Simulation summary

transition-state theory on rev-vdW-DF2//r²SCAN+rVV10 (no better than guessing on published processes) predicts that the initial uptake of HfI4 after the inhibitor acetylacetone (enol) (100 Pa; a layer with a one-molecule gap in each cell wherever it stays) on clean Cu(111) vs. amorphous SiO2 with 4.1 OH/nm² (10 Pa precursor partial pressure) (remark: this method missed its lab check on sticking probabilities; first steps on ideal surfaces, not a film's selectivity; one patch of a glass that a learned potential made; the reference surface relaxed to a lower form; the slab has a lower form; this approach missed its lab check on selectivity; uptake on Cu(111) may be too high) has a log10 of the relative uptake rate on Cu(111) versus SiO2 at 150 °C of 0.0, a log10 of the relative uptake rate on Cu(111) versus SiO2 at 250 °C of 0.0 and a log10 of the relative uptake rate on Cu(111) versus SiO2 at 350 °C of -0.8.